Calculated properties

## CdZn3O4 [I-42m]
GGA-PBEsol results
second-order elastic constant C33: 149.3 GPa
second-order elastic constant C44: 50.99 GPa
ν_H: 0.390
longitudinal acoustic velocity (polycrystalline average): 5.402 km/s
aggregate shear-wave velocity V_S: 2.295 km/s
elastic Debye temperature θ_D: 330.0 K

## Ti-Mo compound TiMo [#65], +1.12% shear, axes [100] and [010]
GGA-PBEsol results
DOS within ~0.2 eV of E_F: 1.144 states/eV per atom
Fermi velocity averaged over the Fermi surface: 4.627 10⁵ m/s
strain energy: 0.294 meV per atom
shear stress σ_s: 0.560 GPa

## GaAs (gallium arsenide), nanosheet
PET-OMat-S (machine-learned potential) results
remark: without LO-TO splitting
top zone-centre optical mode: 306 cm^-1

## alpha′-Ag3In, (110) biaxial strain, ε = +1%
SevenNet-l3i5 (machine-learned potential) results
remark: without LO-TO splitting
top zone-centre optical mode: 127 cm^-1